Simulation summary

formula  symmetry  theory  incompressibility [GPa]
Nb2ReB2  P4/mbm  DFT (PBEsol)  306
uranium trisilicide (USi3)  Pm-3m  r2SCAN meta-GGA  122
ZnGeTe2  P3m1  r2SCAN+rVV10  44
CaHf3N4  Pm-3m  r2SCAN meta-GGA  242
BaCaTaN3  P21/c  r2SCAN meta-GGA  78
Hf3Ti4GeO16  P2/c  r2SCAN meta-GGA  179
ZrPtGe  P63mc  r2SCAN meta-GGA  152
Si13As9  P2/m  r2SCAN meta-GGA  24